According to HSE06, a neutral F vacancy in SrPdF6 (R-3) (32-atom cell, from the pure elements) (remark: doubtful: it includes the strain energy of another functional's geometry) has an E_form of 2.29 eV.
According to PBEsol, the (0001) facet of Bi2Ti6N (P-3m1, #164) (4.8 Å slab) has a density of states within about 0.2 eV of the Fermi energy of 1.506 states/eV per atom.